DFT results

one-shot HSE06 on r2SCAN+rVV10 orbitals and geometries predicts that an unsupported 5-cation-layer ZrO2 (111) slab cleaved from the centrosymmetric orthorhombic Pbcn phase (indices for (a, b, c) = (5.0, 5.6, 5.2) Å, substitutional NH on O sites, 2 per 48 Å² on each side) (remark: not checked against measurements; the Pbcn crystal isn't quite a minimum; it may have no barrier to the lower form; sensitive to the arrangement of H; only metastable) has a change in ionisation energy from the bare film (from the bulk band edge, mean of both faces) of -0.32 eV.